Computed values

Within r2SCAN on HSE06 geometries, a carbon-on-silicon antisite defect adjacent to a magnesium-for-silicon substitution (C_{Si}–Mg_{Si}) in 4H-silicon carbide (4H polytype, charge +1, spin 3/2, on the hexagonal site of Si and the quasi-cubic site of Si, about Cs symmetry, nucleus: Si with 4 C at 1.85 to 1.88 Å, 1.85 Å from the atom with the most spin, mean of 2 alike) (remark: the isotropic part lacks core polarization) is found to have an isotropic hyperfine interaction with the ²⁹Si nucleus of 17.0 MHz and an A_dip(²⁹Si) (A∥ = A_iso + 2A_dip) of -0.62 MHz.
Within HSE, a gallium-for-silicon substitution adjacent to a zirconium-for-silicon substitution (Ga_{Si}–Zr_{Si}) in alpha-quartz silica (charge 0, spin 1/2, about C1 symmetry, nucleus: Si with 4 O at 1.61 to 1.63 Å, 3.21 Å from the atom with the most spin) (remark: HSE06, which gave the structure, may spread the hole too far; the isotropic part lacks core polarization) is found to have an isotropic hyperfine interaction with the ²⁹Si nucleus of 0.45 MHz and an A_dip(²⁹Si) (A∥ = A_iso + 2A_dip) of -0.41 MHz.
Within DD-PBE0 on HSE06 geometries, a silver-for-silicon substitution (Ag_{Si}) in zinc-blende SiGe (space group No. 216) (an ordered alloy, charge -2, spin 1/2, about C1 symmetry, nucleus: Si with 4 Ge at 2.40 Å, 6.04 Å from the atom with the most spin) (remark: the isotropic part lacks core polarization) is found to have an isotropic hyperfine interaction with the ²⁹Si nucleus of -13.7 MHz and an A_dip(²⁹Si) (A∥ = A_iso + 2A_dip) of -2.26 MHz.
Within HSE, substitutional indium adjacent to a chromium interstitial defect (In_{Si}–Cr_{i}) in silicon (charge +1, spin 2, about Cs symmetry, nucleus: Si with 4 Si at 2.33 to 2.36 Å, 4.89 Å from the atom with the most spin) (remark: the isotropic part lacks core polarization) is found to have an isotropic hyperfine interaction with the ²⁹Si nucleus of -6.90 MHz and an A_dip(²⁹Si) (A∥ = A_iso + 2A_dip) of -0.67 MHz.
Ti on Hf's site next to a vacancy of O in HfSiO4 (space group I41/amd) (charge -2, spin 1, about Cs symmetry, nucleus: Si with 3 O at 1.69 to 1.70 Å, 2.85 Å from the atom with the most spin) was studied in PBEsol on HSE06 geometries (remark: the isotropic part lacks core polarization), where its isotropic hyperfine interaction with the ²⁹Si nucleus equals 31.6 MHz and its A_dip(²⁹Si) (A∥ = A_iso + 2A_dip) equals 2.11 MHz.
Within HSE, Ga on As's site next to Si on As's site in zinc-blende GaAs (space group F-43m) (charge 0, spin 1/2, about C1 symmetry, nucleus: Si with 4 Ga at 2.36 to 2.45 Å, part of the defect, 4.09 Å from the atom with the most spin) (remark: sensitive to the k-mesh; the isotropic part lacks core polarization) is found to have an isotropic hyperfine interaction with the ²⁹Si nucleus of -0.23 MHz and an A_dip(²⁹Si) (A∥ = A_iso + 2A_dip) of -1.25 MHz.
Within HSE, a hafnium-for-silicon substitution adjacent to an oxygen interstitial defect (Hf_{Si}–O_{i}) in beta-silicon nitride (charge -1, spin 1/2, about C1 symmetry, nucleus: Si with 4 N at 1.70 to 1.74 Å, 2.98 Å from the atom with the most spin) (remark: this charge is never the stable one; the isotropic part lacks core polarization) is found to have an isotropic hyperfine interaction with the ²⁹Si nucleus of 16.4 MHz and an A_dip(²⁹Si) (A∥ = A_iso + 2A_dip) of -0.91 MHz.
Within HSE, Al on Si's site next to B on Si's site in Si2N2O (space group Cmc21) (charge 0, spin 1, about C1 symmetry, nucleus: Si with 1 O at 1.62 Å and 3 N at 1.66 to 1.82 Å, 3.23 Å from the atom with the most spin) (remark: the isotropic part lacks core polarization) is found to have an isotropic hyperfine interaction with the ²⁹Si nucleus of 13.2 MHz and an A_dip(²⁹Si) (A∥ = A_iso + 2A_dip) of -0.36 MHz.